B20 PtAl (P213, #198) | r2SCAN | field gradient Vzz (Al) -1.11 ×10²¹ V/m² | field gradient's asymmetry (Al) 0.00 | quadrupole coupling size (Al) 3.93 MHz | highest NQR line (Al) 1.18 MHz
La5Cu2 (C2/c, #15) | r2SCAN | field gradient Vzz (Cu) 3.30 ×10²¹ V/m² | field gradient's asymmetry (Cu) 0.49 | quadrupole coupling size (Cu) 17.6 MHz | highest NQR line (Cu) 9.12 MHz
RbBaCrS4 (P21/m, #11) | r²SCAN+rVV10 | field gradient Vzz (Rb) -2.58 ×10²¹ V/m² | field gradient's asymmetry (Rb) 0.45 | quadrupole coupling size (Rb) 8.31 MHz | highest NQR line (Rb) 4.29 MHz | field gradient Vzz (Ba) -4.92 ×10²¹ V/m² | field gradient's asymmetry (Ba) 0.84
NpHI2 (Cm, #8) | r²SCAN+rVV10 | field gradient Vzz (H) -0.39 ×10²¹ V/m² | field gradient's asymmetry (H) 0.06 | quadrupole coupling size (H) 0.027 MHz | highest NQR line (H) 0.021 MHz
Sr5InSe6 (C2/m, #12) | r²SCAN+rVV10 | field gradient Vzz (In) -0.14 ×10²¹ V/m² | field gradient's asymmetry (In) 0.13 | quadrupole coupling size (In) 2.60 MHz | highest NQR line (In) 0.433 MHz
MgZr2Ga (P4/mmm) | r2SCAN | field gradient Vzz (Mg) -1.36 ×10²¹ V/m² | field gradient's asymmetry (Mg) 0.00 | quadrupole coupling size (Mg) 6.56 MHz | highest NQR line (Mg) 1.97 MHz | field gradient Vzz (Zr) 3.83 ×10²¹ V/m² | field gradient's asymmetry (Zr) 0.36
YScPd4Sn2 (R-3m, #166) | r2SCAN | field gradient Vzz (Sn) 5.22 ×10²¹ V/m² | field gradient's asymmetry (Sn) 0.00
Ca3ZnGe3 (C2/m, #12) | r2SCAN | field gradient Vzz (Zn) -2.05 ×10²¹ V/m² | field gradient's asymmetry (Zn) 0.11 | quadrupole coupling size (Zn) 6.05 MHz | highest NQR line (Zn) 1.81 MHz
Cu2CdSnTe3Se (Cm, #8) | r²SCAN+rVV10 | field gradient Vzz (Cu) -0.88 ×10²¹ V/m² | field gradient's asymmetry (Cu) 0.35 | quadrupole coupling size (Cu) 4.68 MHz | highest NQR line (Cu) 2.39 MHz | field gradient Vzz (Cd) -0.71 ×10²¹ V/m² | field gradient's asymmetry (Cd) 0.12
LaRh2O6 (P-31m, #162) | r2SCAN | field gradient Vzz (O) -5.79 ×10²¹ V/m² | field gradient's asymmetry (O) 0.73 | quadrupole coupling size (O) 3.58 MHz | highest NQR line (O) 0.991 MHz
CuZn8 (I4/mmm) | r2SCAN | field gradient Vzz (Cu) 0.15 ×10²¹ V/m² | field gradient's asymmetry (Cu) 0.00 | quadrupole coupling size (Cu) 0.816 MHz | highest NQR line (Cu) 0.408 MHz
Zr2ZnSi (P21/m, #11) | r2SCAN | field gradient Vzz (Zn) 2.88 ×10²¹ V/m² | field gradient's asymmetry (Zn) 0.20 | quadrupole coupling size (Zn) 8.49 MHz | highest NQR line (Zn) 2.53 MHz | field gradient Vzz (Si) -0.64 ×10²¹ V/m² | field gradient's asymmetry (Si) 0.65